DFT results

We ran DD-PBE0 on HSE06 geometries on C on Si's site next to In on Si's site in diamond cubic Si in Fd-3m (charge 0, spin 1/2, about Cs symmetry, nucleus: Si with 3 Si at 2.33 to 2.35 Å and 1 In at 2.56 Å, 4.05 Å from the atom with the most spin) (remark: the cell is far too small for this state) and found that its spin density integrated over the atom's Voronoi cell is 0.009 electrons.